Simulation summary

Calculations on an atomically thin sheet of orthorhombic LaTe₃ (Cmcm, orthorhombic) (2-layer) with PBE+D3(BJ) yield an average distance from each atom to its closest neighbor of 3.169 Å, a thickness excluding van der Waals radii of 22.50 Å and a mean interlayer spacing ⟨d⟩ of 13.04 Å. Calculations on monoclinic Nb₂W₃S₅Se₅ (Cm, monoclinic) with r2SCAN (remark: doubtful: it includes the strain energy of another functional's geometry) yield a formation energy from the elements of -0.88 eV/atom. Calculations on an atomically thin sheet of Mo₂Se₃Te with r2SCAN yield an average electron effective mass of 0.55 m_e. Calculations on an atomically thin sheet of 1T-HfS₂ (P3̄m1, trigonal) (1-layer-thick film) with LDA yield a reciprocal of the direction-averaged inverse hole effective mass of 0.235 m_e. With rVV10, we obtain for In2SeS (R3m) a softest optical mode frequency at q = 0 (negative if unstable) of 20.75 cm^-1. Calculations on the (110) surface of WP (I41md) (5.7 Å film) with PBE yield a density of states N(E) averaged over approximately E_F ± 0.2 eV of 0.768 states/eV per atom. With PBEsol, we obtain for the cubic AlN (110) surface (Fm3̄m, cubic) (8.6 Å thin film) an average distance from each atom to its closest neighbor of 1.945 Å, an extent of the slab's atomic coordinates along the surface normal of 7.071 Å and a minimum nearest-neighbour distance of 1.924 Å. Calculations on the orthorhombic In₃N₂As (100) surface (Imm2, orthorhombic) (7.5 Å thin film) with LDA yield an ionization potential (IP) of 5.13 eV.